* In₇GaGeSe₇ [P3m1, No. 156]: r2SCAN+rVV10 D(E) averaged from about 0.4 eV below to about 0.4 eV above EF 0.135 states/eV per atom
* vanadium ruthenium sulfide VRuS₄ [P2₁/c, No. 14], at p = 5 GPa: DFT-PBE D(E) averaged from about 0.4 eV below to about 0.4 eV above EF 0.266 states/eV per atom, spin polarization near the Fermi level 8.55 %, highest spin moment of any atom 2.256 μB